Simulation summary

The Ga_Si defect (site 1 of 8) in Pt₅Pd₂NiSi₈ (platinum palladium nickel silicide) (No. 6) (6.25% Ga substitution) was studied in DFT-r2SCAN, where its electronic density of states near the Fermi level (within about 0.4 eV) equals 0.231 states/eV per atom.
A neutral Ni-on-Sn antisite in Ni4AuCuSn2 (R-3m) (32-atom cell) was studied in DFT-r2SCAN, where its electronic density of states near the Fermi level (within about 0.4 eV) equals 0.652 states/eV per atom.
Within DFT-PBE, the neutral Hᵢ defect in PtZn₂ intermetallic (No. 225) (supercell size: 24 atoms) is found to have an electronic density of states near the Fermi level (within about 0.4 eV) of 0.307 states/eV per atom.
MoNiCuAl intermetallic (No. 47) was studied in PW91, where its electronic density of states near the Fermi level (within about 0.4 eV) equals 0.954 states/eV per atom.
Within DFT-r2SCAN, Fe2CoPt2Mn3 (C2/m) is found to have an electronic density of states near the Fermi level (within about 0.4 eV) of 0.678 states/eV per atom, an electron spin polarization in an energy window around EF of -50.28 % and a maximum local spin moment of 3.703 Bohr magnetons.
Within DFT-PBEsol, the Ag_Ru defect in LaRu₂P₂ (lanthanum ruthenium phosphide) (No. 139) (25% Ag substitution) is found to have an electronic density of states near the Fermi level (within about 0.4 eV) of 0.679 states/eV per atom.
TaSi₄C₅ (No. 44) was studied in DFT-PBEsol, where its electronic density of states near the Fermi level (within about 0.4 eV) equals 0.208 states/eV per atom.
Within DFT (LDA), the Ga_B defect in Ni₂B (dinickel boride) (No. 140) (25% Ga substitution) is found to have an electronic density of states near the Fermi level (within about 0.4 eV) of 0.707 states/eV per atom.
Mn₃Si (trimanganese silicide) (No. 225) was studied in LAK, where its electronic density of states near the Fermi level (within about 0.4 eV) equals 0.646 states/eV per atom, its electron spin polarization in an energy window around EF equals 36.10 % and its maximum local spin moment equals 3.019 Bohr magnetons. Experiment gives it an ordered moment of 0.2 μB (Heusler type, for Mn, Mn II site, approximate).
Within DFT-r2SCAN, Al3Ir (P63/mmc) is found to have an electronic density of states near the Fermi level (within about 0.4 eV) of 0.272 states/eV per atom.
The Te_P defect (4-fold site) in InBP₂ (No. 160) (1 out of 14) was studied in AM05, where its electronic density of states near the Fermi level (within about 0.4 eV) equals 0.208 states/eV per atom.
Within DFT (LDA), a 2D form of SnZrS₂Se₂ (remark: doubtful) is found to have an electronic density of states near the Fermi level (within about 0.4 eV) of 0.184 states/eV per atom.